First-principles data

Within PBEsol on rescaled r2SCAN geometries, (311) cleavage of cubic elemental ruthenium (Ru) in Fm$\bar{3}$m (cleaved between atomic layers spaced 1.14 Å apart) (remark: not checked against measurements; may be of another magnetic state) is found to have a relaxed work of separation (both faces together, in the 1×1 cell) of 6.86 J/m², a rigid work of separation (both faces together, unrelaxed) of 7.24 J/m² and a peak traction (in rigid separation, estimated at r2SCAN's peak opening) of 42.6 GPa.

(100) cleavage of orthorhombic titanium monosilicide (TiSi) in Pnma (FeB-type structure, axes b < c < a, with a stepped cut in a cell of 4.99 × 7.26 Å) was studied in RPBE on rescaled r2SCAN geometries (remark: not checked against measurements), where its relaxed work of separation (both faces together, for the lowest structure found in r2SCAN) equals 4.14 J/m².